At the r2SCAN+rVV10 level, initially bare 4H-SiC(11-20), after adsorbing 3.7 I per nm² (1.07 nm² cell) (remark: this method missed its lab check on level shifts) shows a VBM of the upper half of the slab vs. vacuum of -5.29 eV and a LUMO level of the upper half of the slab relative to vacuum of -4.33 eV.
According to HSE06//r2SCAN+rVV10, OH-terminated MgO(111) (initial bridging hydroxyl density 13.1 nm⁻²) with 1.1 OH/nm² exchanged for F (lateral cell area of 0.92 nm²) has a VBM of the upper half of the slab vs. vacuum of -4.81 eV and a LUMO level of the upper half of the slab relative to vacuum of -0.64 eV.
According to HSE06//r2SCAN+rVV10, reconstructed SiO$_{2}$ (α-cristobalite) (101) with NH$_{2}$, after adsorbing 0.6 HF per nm² (lateral cell area of 1.63 nm²) (remark: the surface is metastable, as it has a lower form) has a VBM of the upper half of the slab vs. vacuum of -6.58 eV and a LUMO level of the upper half of the slab relative to vacuum of -0.64 eV.
At the r2SCAN+rVV10 level, hexagonal La$_{2}$O$_{3}$(0001) dosed from the pristine state to 5.8 adsorbed HF per nm² (lateral cell area of 1.20 nm²) (remark: a rebuilt layer, which a real surface needn't reach) shows a VBM of the upper half of the slab vs. vacuum of -4.57 eV and a LUMO level of the upper half of the slab relative to vacuum of -0.84 eV.
At the HSE06//r2SCAN+rVV10 level, initially bare InP(110), after adsorbing 16.3 Br per nm² (1.47 nm² cell) (remark: a lower structure may exist; a rebuilt layer, which a real surface needn't reach; r2SCAN+rVV10 missed its lab check on level shifts) shows a VBM of the upper half of the slab vs. vacuum of -6.80 eV and a LUMO level of the upper half of the slab relative to vacuum of -5.22 eV.
At the r2SCAN+rVV10 level, initially bare diamond(100), with symmetric dimers (2×1), after adsorbing 1.0 HCl per nm² (lateral cell area of 1.01 nm²) (remark: r2SCAN+rVV10's magnetism here may be an artefact; this method missed its lab check on level shifts) shows a VBM of the upper half of the slab vs. vacuum of -5.92 eV and a LUMO level of the upper half of the slab relative to vacuum of -4.01 eV.
According to HSE06//r2SCAN+rVV10, initially bare rutile TiO2(110), after replacing 7.8 O per nm² by S (lateral cell area of 1.15 nm²) (remark: sensitive to the slab's thickness) has a VBM of the upper half of the slab vs. vacuum of -6.64 eV and a LUMO level of the upper half of the slab relative to vacuum of -5.33 eV.
At the HSE06//r2SCAN+rVV10 level, hydroxylated monoclinic ZrO2(001), with 7.5 bridging OH per nm², after replacing 5.6 OH per nm² by F (1.07 nm² cell) shows a VBM of the upper half of the slab vs. vacuum of -8.72 eV and a LUMO level of the upper half of the slab relative to vacuum of -3.19 eV.
According to r2SCAN+rVV10, initially bare rutile GeO2(110), after adsorbing 1.9 HBr per nm² (1.07 nm² cell) (remark: sensitive to the slab's thickness) has a VBM of the upper half of the slab vs. vacuum of -7.91 eV and a LUMO level of the upper half of the slab relative to vacuum of -5.10 eV.
At the HSE06//r2SCAN+rVV10 level, Cl-substituted TiO$_{2}$-terminated tetragonal SrTiO$_{3}$(001), initially bare, with 7.4 O per nm² each swapped for 2 Cl (lateral cell area of 1.21 nm²) (remark: a rebuilt layer, which a real surface needn't reach) shows a VBM of the upper half of the slab vs. vacuum of -7.99 eV and a LUMO level of the upper half of the slab relative to vacuum of -4.49 eV.
At the r2SCAN+rVV10 level, the clean (2×2) adatom-reconstructed Si(111) surface, with rest atoms, after uptake of 10.4 Br atoms/nm² (lateral cell area of 1.53 nm²) (remark: a rebuilt layer, which a real surface needn't reach; this method missed its lab check on level shifts) shows a VBM of the upper half of the slab vs. vacuum of -5.86 eV and a LUMO level of the upper half of the slab relative to vacuum of -4.70 eV.
According to r2SCAN+rVV10, GaN(10-10), with one NH2 on each top Ga and one H on each top N, after adsorbing 6.1 HF per nm² (0.99 nm² cell) has a VBM of the upper half of the slab vs. vacuum of -5.68 eV and a LUMO level of the upper half of the slab relative to vacuum of -2.74 eV.